Simulation summary

With r²SCAN, we obtain for the Ga–N complex ($\mathrm{Ga_{In}}$–$\mathrm{N_{O}}$) in cubic indium oxide (charge +3, C1 symmetry, local vibrational mode: the only one, mainly a stretch of O-N) a fractional contribution of the defect's nitrogen atom to the kinetic energy of the mode of 0.53, a mode kinetic energy fraction on O at 1.25 Å from the defect's N of 0.47 and a vibration angle of the defect's N atom from a ⟨110⟩ direction of 17 degrees.
With r2SCAN-D4//ωB97X-D3(BJ), we obtain for the gas-phase dissociative electron attachment e⁻ + LaCp2(SiH3) → LaCp2 + SiH3⁻ (remark: not checked against measurements) a thermochemical onset at 0 K of 1.10 eV.
Calculations on a Ga atom (bonded to 4 O; 2.66 Å from the defect) at interstitial H (charge +1; as a hydroxyl; nearest metals Ga at 2.3 Å, Zn at 2.4 Å, Zn at 2.5 Å, Ga at 2.7 Å and Ga at 2.8 Å) in amorphous Ga-Zn oxide (Ga:Zn = 1:1) with r²SCAN (remark: such values missed their lab check; a learned potential made the glass) yield a NQCC C_Q for Ga-71 of -13.2 MHz and a quadrupole asymmetry parameter η of 0.81.
Calculations on gaseous ZnCl(OMe) (name: chloro(methoxo)zinc) with binary-encounter-Bethe (BEB) theory on G0W0 levels//ωB97X-D3(BJ) (remark: not checked against measurements) yield an electron ionization (EI) cross-section peak energy of 84 eV.
With HSE06 on r2SCAN geometries, we obtain for an O atom (bonded to 3 In; 3.67 Å from the defect) at interstitial H (charge -1; as a hydroxyl; nearest metals In at 2.6 Å, In at 2.7 Å, In at 2.7 Å, In at 2.7 Å and In at 2.7 Å) in a-InGaZnO (In:Ga:Zn = 4:1:1) (remark: such values missed their lab check; a learned potential made the glass; the structure isn't a minimum in HSE06; it may ionize in a larger cell; metals trap two of the electrons, and in HSE06 such forms are almost never as stable as charge +1) a NQCC C_Q for ¹⁷O of 3.74 MHz.
With HSE06, we obtain for wz-GaN:Li,Zr with 8.33% Li and 16.7% Zr as percentages of all cation sites (stress-free, one quasi-random Ga36Zr8Li4N48 cell) (remark: not checked against measurements) a longitudinal sound velocity v$_{33}$^D of 6.93 km/s.
Calculations on an S vacancy with added H near the interface of amorphous Al2O3 on monolayer MoS2 (1.5 Å into the monolayer MoS2 from interface 1) with TASK (remark: one site in one model; shallow levels aren't counted; the passivant doesn't stay bonded at the defect; its depth differs with its charge) yield a q$_{stable}$ at E$_F$ = E$_V$(monolayer MoS$_2$) of 1 e and a thermodynamically stable charge state q at E$_F$ = E$_c$ of monolayer MoS$_2$ of -1 e.
Calculations on the reaction MoHCp2* → MoH(Cp)* + (Cp)* on Mo/Si-terminated tetragonal MoSi2(110) with harmonic transition-state theory on r2SCAN+rVV10//rev-vdW-DF2 (remark: the same calculation in rev-vdW-DF2 missed its lab check on barriers) yield a log10 of the forward rate constant in s⁻¹ at 200 °C of 7.6, a log10 of the forward rate constant in s⁻¹ at 300 °C of 8.6, a log10 of the forward rate constant in s⁻¹ at 400 °C of 9.3 and a 300 °C reverse rate constant per site at unit coverages, log10(k/s⁻¹) of 2.3.
With harmonic transition-state theory on optB88-vdW//rev-vdW-DF2, we obtain for the reaction Ni(iPr-amd)2* → Ni(iPr-amd)* + iPr-amd* on Ni/Si-terminated NiSi(010) (axes b < a < c) (iPr-amd: N,N'-diisopropylacetamidinate) (remark: the same calculation in rev-vdW-DF2 missed its lab check on barriers; the surface itself rearranges) a log10 of the forward rate constant in s⁻¹ at 200 °C of 8.8, a log10 of the forward rate constant in s⁻¹ at 300 °C of 9.3 and a log10 of the forward rate constant in s⁻¹ at 400 °C of 9.7.
Calculations on the gas-phase insertion Sn(CH3)4 + GeH2 → Sn(GeH2CH3)(CH3)3 with ωB97M-V//ωB97X-D3(BJ) yield an Eckart tunneling coefficient of the highest-lying transition state at 100 °C of 1, an Eckart tunneling coefficient of the highest-lying transition state at 200 °C of 1, an Eckart tunneling coefficient of the highest-lying transition state at 300 °C of 1 and an Eckart tunneling coefficient of the highest-lying transition state at 400 °C of 1.
Calculations on the Ca–vacancy complex ($\mathrm{Ca_{Al}}$–$\mathrm{V_{Al}}$) in wurtzite aluminum nitride (No. 186) (net spin 0 μB at charge 0 and 1 μB at charge -1) with HSE06 (remark: a lower electronic state was found; such barriers missed their lab check, and real ones can be far lower) yield an activation barrier for capture of an electron at charge 0, Marcus model of 1.28 eV, a hole capture barrier E$_b$ (classical, CCD, initial charge state q = -1) of 0.40 eV and a Marcus hole-capture barrier, q = -1 of 0.20 eV.
With r2SCAN+rVV10, we obtain for SiMe4 adsorbed on amorphous Al2O3 with 7.2 F per nm² (coverage 0.90 per nm², intact) (remark: one small patch, and a learned potential made the glass; the surface is metastable, as it has a lower form) a Bader net charge on the adsorbed molecule or its fragments of 0.04 e and a shift in the local vacuum level above the surface upon adsorption of -0.65 eV.
With HSE06, we obtain for O-site C with added H close to the a-Al$_2$O$_3$/a-InGaZnO$_4$ interface (0.1 Å into the amorphous InGaZnO4 from interface 2) (remark: one site in one model; a metastable level; the defect moves or rebonds away from this site; includes a wider rearrangement of the stack; an unsure charge correction; its depth differs with its charge; this method missed its lab check) a Fermi level above the amorphous InGaZnO$_4$ VBM at which charge states +4 and +3 have equal formation energy of 1.28 eV.
Calculations on H$_3$O⁺-mediated hydrolytic cleavage of the Si–Si bond in the silicon model cluster SiHF$_2$-SiH$_3$ in aqueous acid (3 further explicit waters, etchant at 1 mol/L, associative path) with B3LYP-D4/C-PCM (remark: this method missed its lab check; probably too high, as the hydronium must stay beside the bond) yield a Gibbs free energy increase at 25 °C between the two points that define the ωB97M-V barrier of 165.7 kJ/mol.
With r2SCAN with HSE06 band edges, we obtain for Fe replacing In in ordered In$_{0.25}$Al$_{0.75}$As (No. 215) (an ordered alloy, in the growth that favours it most, with chemical potentials relative to the elements of 0 eV for Fe and -0.56 eV for In) (remark: not converged with the cell's size; not checked against measurements) a charge-state +1 formation energy (E$_F$ at the VB maximum) of 1.11 eV.
Calculations on C diffusion into the Ru(10$\bar{1}$1) surface (1.5 C atoms/nm², from its most stable site on the surface to that up to 2.15 Å deep) with rev-vdW-DF2 + harmonic transition-state theory (remark: this method missed its lab check) yield a log10 k (k in s⁻¹) at 200 °C of -4.9, a log10 k (k in s⁻¹) at 300 °C of -1.7 and a log10 k (k in s⁻¹) at 400 °C of 0.5.
Calculations on C on O's site near the interface of amorphous Al2O3 on amorphous InGa3Zn2O8 (1.8 Å into the amorphous InGa3Zn2O8 from interface 1) with HSE06 (remark: one site in one model; shallow levels aren't counted; includes a wider rearrangement of the stack; its depth differs with its charge) yield a q for E$_{VBM}$ ≤ E$_F$ ≤ E$_{CBM}$ in a-InGa$_3$Zn$_2$O$_8$ of 6 e.
Calculations on the Al–Y complex ($\mathrm{Al_{Hf}}$–$\mathrm{Y_{Zr}}$) in ordered Hf$_{0.5}$Zr$_{0.5}$O$_2$ (No. 7) (polar orthorhombic phase, Hf and Zr in alternate (001) planes, charge -1, spin 1/2, about C1 symmetry, nucleus: Al with 6 O at 1.91 to 2.02 Å, part of the defect, 1.93 Å from the atom with the most spin) with HSE06 (remark: this charge is never the stable one; the isotropic part lacks core polarization) yield a ²⁷Al isotropic hyperfine coupling constant of -26.1 MHz and an axial part b of the aluminum-27 hyperfine interaction (A∥ = A$_{iso}$ + 2b) of 1.02 MHz.
With r2SCAN+rVV10//rev-vdW-DF2, we obtain for the surface reaction CHCCHCHCCH$_2$C* + O* ⟶ CCH$_2$CCHCHCC* + OH* on the Ir(100) slab (remark: not checked against measurements) a reaction energy for separately adsorbed reactants and products of 0.17 eV.
Calculations on the band of the bend of OH bonded to Si (mixed with the Si-O stretch of O bonded to Mg and Si; one mode per cell) at the reacting site after the step O-SiMe3* + MgCp2 → O-Mg(C5H5)* + Si(C5H5)Me3 (earlier: SiMe3(NMe2) binds at O-H and loses NMe2 as HNMe2) on α-cristobalite SiO$_2$(101) slab bearing 4.9 single silanols (≡Si-OH) per square nanometer of surface (1.6 nm² cell) with r2SCAN+rVV10 (remark: such values missed their lab check in r2SCAN+rVV10; the product may have lower forms) yield a vibrational frequency in the harmonic approximation of 1034 1/cm.
With transition-state theory with Eckart tunneling on ωB97M-V//ωB97X-D3(BJ), we obtain for the gas-phase ligand-exchange reaction SiCl$_3$CH$_2$CH$_3$ + Zn(C$_2$H$_5$)$_2$ → SiCl$_2$(CH$_2$CH$_3$)$_2$ + Zn(C$_2$H$_5$)Cl (remark: not checked against measurements) a log10 k at 100 °C (high-pressure limit, k in cm³ molecule⁻¹ s⁻¹) of -29.8, a log10 k at 200 °C (high-pressure limit, k in cm³ molecule⁻¹ s⁻¹) of -27.0, a log10 k at 300 °C (high-pressure limit, k in cm³ molecule⁻¹ s⁻¹) of -25.1 and a log10 k at 400 °C (high-pressure limit, k in cm³ molecule⁻¹ s⁻¹) of -23.8.
With HSE06 on r2SCAN geometries, we obtain for an O atom (bonded to 1 Ga and 2 Zn at 1.82 to 1.94 Å) in a-InGaZnO (In:Ga:Zn = 1:1:2) (defect-free, quenched sample 7) (remark: such values missed their lab check; a learned potential made the glass) a NQCC C_Q for ¹⁷O of 5.67 MHz.
Calculations on outward H diffusion at the (100) surface of ferromagnetic Ni (1.8 H atoms/nm², from its most stable site up to 2.15 Å deep to that on the surface) with BEEF-vdW on rescaled rev-vdW-DF2 geometries (remark: the same calculation in rev-vdW-DF2 missed its lab check) yield an overall barrier height excluding zero-point energy of 0.31 eV.
Calculations on *CHCCC → *CCCC + *H on the Al/Ru-terminated RuAl(110) facet with r2SCAN+rVV10//rev-vdW-DF2 (remark: the same calculation in rev-vdW-DF2 missed its lab check; the slab's lower magnetic state isn't used) yield an activation barrier relative to the adsorbed reactant of 0.65 eV.